Within LAK on r²SCAN geometries, a Ga atom (bonded to 4 O at 1.81 to 1.91 Å) (the higher in coupling of 2 such) in low-density a-InGaZnO4 (ρ = 4.75 g/cm³) (undefected host, quenched structure no. 1) (remark: such values missed their lab check; a learned potential made the glass) is found to have a NQCC C_Q for Ga-71 of -17.9 MHz.